DFT results

formula; space group; case; method; E_surf [J/m²]
KLiMgO₂; C2/m; (100) surface plane, 9.3 Å slab; r2SCAN+D4; 0.9
TaCo₆Si₆; P6/mmm; (10-11) surface plane, 7.3 Å slab; r2SCAN; 2.3